DFT results

r2SCAN gives H_i in HfGa2-type TiAl2 a binding energy for single-H insertion of -0.26 eV, a ΔV on adding one H atom of 1.6 Å^3 and a change in the cell's net magnetic moment due to a single hydrogen interstitial of 0.00 μB.
r2SCAN gives H_i in Y3Ir7Si4 [C2/m, no. 12] a binding energy for single-H insertion of -0.03 eV, a ΔV on adding one H atom of 2.1 Å^3 and a change in the cell's net magnetic moment due to a single hydrogen interstitial of 0.00 μB.
r2SCAN gives H_i in MoSi2 [Pnma, no. 62] a binding energy for single-H insertion of -0.83 eV, a ΔV on adding one H atom of 2.8 Å^3 and a change in the cell's net magnetic moment due to a single hydrogen interstitial of 0.00 μB.
r2SCAN predicts that H_i in MoGeSi [P4/nmm, no. 129] has a binding energy for single-H insertion of -1.08 eV, a ΔV on adding one H atom of 3.0 Å^3 and a change in the cell's net magnetic moment due to a single hydrogen interstitial of 0.00 μB.
r2SCAN gives H_i in W9Tc11Zn3Si37 [P4, no. 75] a binding energy for single-H insertion of -1.55 eV, a ΔV on adding one H atom of 4.3 Å^3 and a change in the cell's net magnetic moment due to a single hydrogen interstitial of 0.00 μB.
r2SCAN gives interstitial H in NiIr3Si4 [Pm] (remark: in a cell of 16 atoms) a binding energy for single-H insertion of -0.48 eV and a ΔV on adding one H atom of 3.4 Å^3.
r2SCAN predicts that interstitial H in LiB6C [Immm] has a binding energy for single-H insertion of -2.07 eV, a ΔV on adding one H atom of 7.3 Å^3 and a change in the cell's net magnetic moment due to a single hydrogen interstitial of 1 μB.
r2SCAN+rVV10 gives H_i in Sc2BiSb [R-3m, no. 166] a binding energy for single-H insertion of -0.86 eV, a ΔV on adding one H atom of 2.5 Å^3 and a change in the cell's net magnetic moment due to a single hydrogen interstitial of 0.00 μB.
r2SCAN predicts that H_i in ReAlSi [P4/nmm, no. 129] (remark: may include the filling of a band) has a binding energy for single-H insertion of -1.51 eV.
r2SCAN predicts that interstitial H in Tc5Al4Ge6 [I4] has a binding energy for single-H insertion of -1.13 eV, a ΔV on adding one H atom of 4.0 Å^3 and a change in the cell's net magnetic moment due to a single hydrogen interstitial of 0.00 μB.
r2SCAN predicts that H_i in TiTa2N3 [P6_3/mmc, no. 194] has a binding energy for single-H insertion of -1.23 eV, a ΔV on adding one H atom of 3.4 Å^3 and a change in the cell's net magnetic moment due to a single hydrogen interstitial of 0.90 μB.
r2SCAN predicts that H_i in Ti6Co7Al16 [Fm-3m, no. 225] has a binding energy for single-H insertion of 1.22 eV, a ΔV on adding one H atom of 0.9 Å^3 and a change in the cell's net magnetic moment due to a single hydrogen interstitial of -0.73 μB.